Computed values

Q: What does anisotropic Eliashberg theory in PBEsol give for Au2Sr (Imma)?
A: The Tc (aniso. Eliashberg) is 0.0 K.